According to HSE06 ΔSCF on r²SCAN+rVV10 geometries, a Hf atom (in C6H15HfN2; bonded to 2 N and C, and to 2 O of the surface) of the adsorbed product of the step O-Hf(NEtMe)3* → O-Hf(NEtMe)(NMeCHMe)* + HNEtMe (earlier: Hf(NEtMe)4 binds at O-H and loses NEtMe as HNEtMe) on hydroxylated (-111) face of monoclinic-phase HfO2 bearing 2.3 terminal and 2.3 bridging OH groups per square nanometer (areal coverage of 0.76 per square nanometer) (remark: its lab check passed, but had no case like this; the product may have lower forms; less sure for a transition metal in a compound) has a Hf 4f7/2 binding energy shift relative to the substrate peak of -0.92 eV.